Simulation summary

α-cristobalite SiO2(101) surface with 4.9 single silanol groups per nm², band of the Si-O stretch of OH bonded to Si (mixed with the motion of the slab's own bonds; the lower in wavenumber of 2 such; 2 modes per cell) at the reacting site after the step O-H* + SiMe3(NC4H8) → O-SiMe2(NC4H8)* + CH4, in-plane cell area of 1.6 nm²; r2SCAN+rVV10 (remark: such values missed their lab check in r2SCAN+rVV10; the product may have lower forms); lowest harmonic frequency in the band 906 cm-1; harmonic frequency ω of the band's highest-frequency mode 915 cm-1